Calculated properties

| compound | space group | theory | result |
|---|---|---|---|
| PrPd3S4 | Pm-3n | DFT-r2SCAN | states at the Fermi level per eV per atom of its element (Pr 5d) 0.020; states at the Fermi level per eV per atom of its element (Pd 4d) 0.54; states at the Fermi level per eV per atom of its element (S 3p) 0.32 |
| TaNb₂W | No. 123 | DFT-r2SCAN | states at the Fermi level per eV per atom of its element (Ta 5d) 1.01; states at the Fermi level per eV per atom of its element (Nb 4d) 0.90; states at the Fermi level per eV per atom of its element (W 5d) 0.85 |